r2SCAN+rVV10 predicts that hexagonal CdS(101̄0) on top of tetragonal AgLaOS(001) has an ideal work of separation of 0.837 J/m2, a shortest nearest-neighbor distance across the interface of 2.55 Å and an interface dipole potential step ΔV of 0.614 eV.

r2SCAN+rVV10 with HSE06 band edges gives I4/mmm Sr3Ti2O7(001) on P21/m HfS3(001) a band offset VBM(film) − VBM(substrate) of 1.00 eV and a band offset CBM(film) − CBM(substrate) of 2.52 eV.

r2SCAN+rVV10 predicts that monolayer PtS₂ contacted by Re(101̄0) (remark: the sheet didn't stay whole) has an unrelaxed work of adhesion of 4.28 J/m2, an equilibrium interlayer distance deq of 1.70 Å, a work function Φ of the contact of 4.82 eV and a sheet-induced vacuum level shift of 0.690 eV.

r2SCAN+rVV10 with HSE06 band edges predicts that orthorhombic Mg₂PN₃(100) on a cubic SrMnO₃(111) substrate has a band offset VBM(film) − VBM(substrate) of 1.00 eV and a band offset CBM(film) − CBM(substrate) of 4.20 eV.

r2SCAN+rVV10 with HSE06 band edges gives R-3m RbHoO2(10-14) on Pnma BaSi2O5(100) (remark: 4f levels left out) a band offset VBM(film) − VBM(substrate) of 1.95 eV and a band offset CBM(film) − CBM(substrate) of 0.330 eV.

r2SCAN+rVV10 predicts that cubic YP(100) on top of tetragonal KAgO(110) has a shortest nearest-neighbor distance across the interface of 2.27 Å and an interface dipole potential step ΔV of 2.57 eV.

r2SCAN+rVV10 with HSE06 band edges gives an orthorhombic ZrSi(001)/orthorhombic Sc₂S₃(001) stack (remark: this method failed a lab check: a barrier's change between two metals on one substrate) an n-SBH of 0.230 eV and a p-SBH of 1.70 eV.

r2SCAN+rVV10 with HSE06 band edges predicts that P-3m1 Pr2O3(0001) on C2/c LaNbO4(22-1) (remark: 4f levels left out) has a band offset VBM(film) − VBM(substrate) of 0.588 eV and a band offset CBM(film) − CBM(substrate) of 0.523 eV.

r2SCAN gives TaZrC₂ [R3̄m] a ΔEf of -0.90 eV atom⁻¹.

r2SCAN+rVV10 predicts that a film of RuAl(110) on HfO₂(001) (baddeleyite type) has an interlayer distance at the interface of 1.56 Å.

r2SCAN+rVV10 predicts that monolayer MoSi₂N₄ contacted by Pb(100) has an unrelaxed work of adhesion of 0.291 J/m2, an equilibrium interlayer distance deq of 3.56 Å, a work function Φ of the contact of 3.92 eV and a sheet-induced vacuum level shift of -0.252 eV.

r2SCAN+rVV10 gives monoclinic Cu₂SiSe₃(010) on top of tetragonal CuGaSe₂(110) an ideal work of separation of 1.13 J/m2, a shortest nearest-neighbor distance across the interface of 2.36 Å and an interface dipole potential step ΔV of 0.320 eV.

r2SCAN predicts that ordered CdSe₀.₂S₀.₈ [R3m] has a B0 of 58 GPa.

r2SCAN+rVV10 with HSE06 band edges gives Pnnm RuSb2(110) on Fd-3m Ge(110) a band offset VBM(film) − VBM(substrate) of -0.724 eV and a band offset CBM(film) − CBM(substrate) of -0.873 eV.

r2SCAN+rVV10 predicts that orthorhombic Ni₂Si(001) on top of cubic LaPt₂(111) has an ideal work of separation of 3.25 J/m2, a shortest nearest-neighbor distance across the interface of 2.42 Å and a Φ(film) − Φ(substrate) of 1.16 eV.

r2SCAN+rVV10 with HSE06 band edges gives hexagonal MgMoN₂(0001) on a cubic BN(111)B substrate a band offset VBM(film) − VBM(substrate) of 1.63 eV and a band offset CBM(film) − CBM(substrate) of -2.88 eV.

r2SCAN+rVV10 gives Im-3m Nb(110) on I-42d CuBS2(101) a shortest nearest-neighbor distance across the interface of 2.39 Å and an interface dipole potential step ΔV of 0.524 eV.

r2SCAN+rVV10 with HSE06 band edges gives an orthorhombic ZrSi₂(021)/rhombohedral CsGeI₃(112̄0) stack (remark: this method failed a lab check: a barrier's change between two metals on one substrate) an n-SBH of 0.718 eV and a p-SBH of 0.350 eV.

r2SCAN gives the interface between RuO₂ and InAlAs₂(110) an areal energy density of the interface of -2.87 J/m2.

r2SCAN+rVV10 gives cubic RbAu(100) on top of trigonal Te(101̄0) an ideal work of separation of 0.676 J/m2, a shortest nearest-neighbor distance across the interface of 2.57 Å and an interface dipole potential step ΔV of -0.603 eV.

r2SCAN+rVV10 predicts that P63/mmc PtSn(10-11) on Pnnm RuP2(101) has a shortest nearest-neighbor distance across the interface of 2.23 Å and an interface dipole potential step ΔV of -0.277 eV.

r2SCAN+rVV10 with HSE06 band edges gives hexagonal SrP(101̄0) on a monoclinic Gd₃BiO₃(100) substrate (remark: 4f levels left out) a band offset VBM(film) − VBM(substrate) of -1.02 eV and a band offset CBM(film) − CBM(substrate) of -0.502 eV.

r2SCAN+rVV10 gives P63/mmc Zr2N2S(0001) on P63mc ZnO(0001)B, fit 3 an ideal work of separation of 2.17 J/m2, a shortest nearest-neighbor distance across the interface of 2.04 Å and an interface dipole potential step ΔV of -0.199 eV.

In the lab, Pd3Te2 (Cmcm) shows a density of 9.87 g/cm³ (Rh3Te2 type, X-ray density, X-ray diffraction). r2SCAN+rVV10 predicts that Pd₃Te₂ [Cmcm] has a mass per unit volume of 9.77 g/cc, a formation energy with respect to competing phases of 45 meV/atom, an E_coh of 4.01 eV atom⁻¹ and a total DOS at the Fermi energy of 0.53 per eV per atom.

r2SCAN predicts that the (011̄2) surface plane of Ga₂SrAs₂O₇ [R32] has a surface energy of 0.82 J/m2.

r2SCAN+rVV10 predicts that Ti₅Te₄ [I4/m] has a ΔEf of -0.80 eV atom⁻¹.

r2SCAN+rVV10 gives Im-3m Li(111) on R-3c Ga2O3(0001) a shortest nearest-neighbor distance across the interface of 1.93 Å and an interface dipole potential step ΔV of -0.712 eV.

r2SCAN gives Fe3Co3Si2 [R3m] a B0 of 241 GPa.

r2SCAN+rVV10 gives cubic C(100) on top of tetragonal SrWO₄(001), fit 3 a shortest nearest-neighbor distance across the interface of 1.40 Å.

r2SCAN+rVV10 with HSE06 band edges gives P63/mmc Be(0001) on Cmcm InVO4(011) (remark: this method failed a lab check: a barrier's change between two metals on one substrate) an n-SBH of 0.637 eV and a p-SBH of 4.01 eV.

r2SCAN+rVV10 gives cubic ScS(100) on top of cubic YAg(100) an ideal work of separation of 2.04 J/m2, a shortest nearest-neighbor distance across the interface of 2.68 Å and a Φ(film) − Φ(substrate) of -0.588 eV.

HSE06 with spin–orbit coupling gives MgS/ZnSe0.75Te0.25 on GaAs(001) a band offset CBM(second layer) − CBM(first layer) of -0.481 eV, a band offset VBM(first layer) − VBM(second layer) of -2.12 eV, a computed Eg(first layer) of 4.53 eV and a computed Eg(second layer) of 1.93 eV.